[r2SCAN on r2SCAN+rVV10 geometries] clean surface of InGaZnO4 in the amorphous phase, surface Zn atom (bonded to 3 O, and to C of the adsorbate; 1.6 Å below the adsorbate-free surface's top heavy atom) beside intact adsorbed GaMe3, areal coverage of 0.86 per square nanometer (remark: one small patch, and a learned potential made the glass; at best metastable, as a reacted form is lower): ground-state QTAIM charge of Zn = 1.25 e, net Bader charge of the core-ionized zinc atom, core-hole charge included = 1.76 e
[ωB97M-V//r2SCAN+rVV10] β-Si3N4(0001) covered with Cl (6.0 nm⁻²) and NH (6.0 nm⁻²), reaction Cl* + BuSH → SBu* + HCl (BuSH = butanethiol), 1.50 nm² surface unit cell (remark: not checked against measurements): reaction energy from the separated reactants to the adsorbed products = 0.00 eV, ΔE_rxn (separated reactants → separated products) = 0.21 eV, desorption energy of the gaseous by-product = 0.21 eV
[HISS] α-quartz SiO2 (P3221), P on O's site, net spin 1 μB at charge +2 and 2 μB at charge +1, in a metastable form at charge +1 (remark: it has rearranged away from the named sites; such values missed their lab check): vertical luminescence energy for conduction-band electron capture, initial defect charge +2 = 2.51 eV, vertical photoionization energy for electron emission from charge state +1 = 7.95 eV, vertical emission energy for radiative hole capture at charge state +1 = 1.03 eV, optical ionization energy (vertical) for hole detrapping from charge +2 = 6.47 eV
[optB88-vdW//rev-vdW-DF2] Cl-transfer step from adsorbed RuCl(CO)2 to the Ru(0001) surface, RuCl(CO)2* → Ru(CO)2* + Cl* (remark: the same calculation in rev-vdW-DF2 missed its lab check): energy barrier for the surface reaction from the adsorbed initial state = 0.09 eV
[HISS] m-hafnium oxide, Ca(Hf) center, net spin moment: 1 μB for charge -1, 0 μB for charge -2 (remark: one charge is never the lowest (negative U); from an extrapolated curve; such barriers missed their lab check, and real ones can be far lower): electron capture barrier from Marcus theory (initial charge state -1) = 2.30 eV